Formula; System; Theory; Remark; Change in adsorbate binding energy from the clean surface (positive = weakened, negative = strengthened) [eV]
RuCl2(CO)3 adsorbed on Ru(0001) already carrying 13.2 Al adatoms per square nanometre; cell cross-section 1.59 nm^2; r²SCAN+rVV10//rev-vdW-DF2; "the same calculation in rev-vdW-DF2 missed its lab check on clean surfaces; an adsorbed state may be short-lived; it may split as it lands; the search may have missed a lower arrangement of the layer; the clean surface's cell may differ in width"; 1.18